## HgCa₂O₃ [R3̄m]
SevenNet-0 (machine-learned potential) results
bulk modulus B0: 78 GPa

## Al₅Ru [P6̄2m]
MACE-MPA-0 (machine-learned potential) results
bulk modulus B0: 131 GPa

## Hf2CuGa [Amm2]
PET-OMat-S (machine-learned potential) results
bulk modulus B0: 118 GPa

## Sc4AlN5 [I4/m]
PBEsol results
bulk modulus B0: 218 GPa